Computed values

one-shot HSE06 on r2SCAN+rVV10 orbitals and geometries run on freestanding ZrO2 membrane with (001) faces and 6 cation layers, derived from the polar oIII polymorph (Pca2_1), polar axis c, 1×2 cell, with 2 × (OH⁻ added on the positive face and H⁺ added on the negative face), doped with 1 Ca for Zr and 1 O vacancy per 53 Å² cell, dopants in the outermost cation layer at the polarization's positive face (remark: not checked against measurements; the doped film is only metastable) finished: Ca incorporation energy per Ca (rock-salt CaO in, monoclinic ZrO2 out) = -0.604 eV per Ca
r2SCAN on r2SCAN+rVV10 geometries run on 6-cation-layer unsupported (101) slab of anatase TiO2 (space group I41/amd), 2×1 cell, bare, doped with 1 Ca for Ti and 1 O vacancy per 39 Å² cell, dopants in the middle layers (remark: not checked against measurements) finished: solution energy (taking up rock-salt CaO and giving off rutile TiO2) = 1.402 eV per Ca, absolute change in vacuum-level offset upon doping = 0.06 eV